Calculated properties

polar orthorhombic (Pca21) ZrO2 with Ba on 3.12% of the cation sites and compensating vacancies on 1.56% of the O sites, (111) film at 0% biaxial strain, one quasi-random Zr31BaO63 cell, uniform polarization reversal with oxygen crossing the cation planes, through Pbcm by PBEsol (remark: not checked against measurements) → polarization switching barrier 129.7 meV per formula unit, ΔE between final and initial polarization states, E_final − E_initial, with dopants kept on their original sites -0.1 meV per formula unit, P_sp (half the switching charge along c) 63.5 μC cm⁻²
isolated Ag atom on substrate-free 1H-TaS2 single layer with a through-thickness S divacancy, one S atom missing from each face at the same lateral site, adsorption minimum, periodically repeated 46-atom sheet by rev-vdW-DF2 → work function Φ from the vacuum level on the atom's side 5.74 eV